Calculated properties

orthorhombic CsHgScTe₃ (Cmcm, orthorhombic) | DFT (r2SCAN) | bulk modulus: 21 GPa